Computed values

BrSSb [Pnma, No. 62]; revPBE+D3; ΔEf: -0.50 eV per atom
Sr2Nb2O7 [Cmc21]; r2SCAN+D4; ΔEf: -3.24 eV per atom